DFT results

When Mg3PtAl3Ge2 [No. 189] is calculated with DFT (r2SCAN), the compression modulus is 89 GPa.

We ran DFT (r2SCAN) on MgRu4Si3 [No. 123] and found that its compression modulus is 243 GPa.

When FePdIrO6 [No. 163] is calculated with r2SCAN+U, the compression modulus is 189 GPa.

We ran DFT (r2SCAN) on zinc gallium sulfide (ZnGa2S4) [No. 111] and found that its compression modulus is 58 GPa.

When Sc3S4 [I4/mmm] is calculated with DFT (r2SCAN), the compression modulus is 89 GPa.

When Ta3Ru4Zn [P4/mmm] is calculated with DFT (r2SCAN), the compression modulus is 260 GPa.

We ran DFT (r2SCAN) on Mn2NbGa [Fm-3m] and found that its compression modulus is 114 GPa.

We ran DFT (r2SCAN) on Sc4CNSe2 [No. 10] and found that its compression modulus is 129 GPa.

When LaYGa4 [No. 191] is calculated with DFT (r2SCAN), the compression modulus is 78 GPa.

We ran DFT (r2SCAN) on K2CdPt2O6 [No. 12] and found that its compression modulus is 87 GPa.

When V3NiIr2 [Cmmm] is calculated with DFT (r2SCAN), the compression modulus is 253 GPa.

When MnV(PO4)2F2 [P-1] is calculated with r2SCAN+U, the compression modulus is 59 GPa.

When Sc6VBi2 [No. 189] is calculated with DFT (r2SCAN), the compression modulus is 66 GPa.

When GdPt2Sn [No. 194] is calculated with DFT (r2SCAN), the compression modulus is 137 GPa.

We ran DFT (r2SCAN) on AgPdInO4 [Imma] and found that its compression modulus is 136 GPa.

We ran DFT (r2SCAN) on Y2Mg2Ru [No. 139] and found that its compression modulus is 55 GPa.

We ran DFT (r2SCAN) on LaYZn2As2O2 [P4mm] and found that its compression modulus is 78 GPa.

When Pt2PdSi [No. 63] is calculated with DFT (r2SCAN), the compression modulus is 219 GPa.

When Sr2AuF6 [No. 64] is calculated with DFT (r2SCAN), the compression modulus is 70 GPa.

When Y3As2S [No. 71] is calculated with DFT (r2SCAN), the compression modulus is 86 GPa.

We ran DFT (r2SCAN) on KSn2(PO4)3 [No. 167] and found that its compression modulus is 131 GPa.

We ran DFT (r2SCAN) on YNi2Ga5 [No. 71] and found that its compression modulus is 108 GPa.

When CrTi4N5 [No. 139] is calculated with DFT (r2SCAN), the compression modulus is 287 GPa.

When Ag3MnPd3O8 [No. 12] is calculated with DFT (r2SCAN), the compression modulus is 90 GPa.

We ran DFT (r2SCAN) on VPt6Ag [No. 123] and found that its compression modulus is 237 GPa.

When Nb2Se2S [No. 11] is calculated with DFT (r2SCAN), the compression modulus is 78 GPa.

When La3GeP [No. 59] is calculated with r2SCAN+rVV10, the compression modulus is 60 GPa.

We ran DFT (r2SCAN) on Y3Ga5ZrO14 [No. 150] and found that its compression modulus is 145 GPa.

We ran DFT (r2SCAN) on La3YZr4O14 [No. 166] and found that its compression modulus is 171 GPa.

When RuAgZn [No. 129] is calculated with DFT (r2SCAN), the compression modulus is 147 GPa.

When 4H-BaMnO3 [P63/mmc] is calculated with r2SCAN+U, the compression modulus is 132 GPa.

When Ba2Co(SeO3)2Cl2 [No. 58] is calculated with r2SCAN+U, the compression modulus is 54 GPa.